DFT results

Task: estimate the HSE06 hybrid DFT result for CuGe₂N₃ (Cmc2₁, #36).
Answer: theoretical band gap 1.64 eV

Q: What does DD-r2SCANH with spin-orbit coupling give for Li₂HgO₂ (I4/mmm, #139)?
A: The theoretical band gap is 2.77 eV.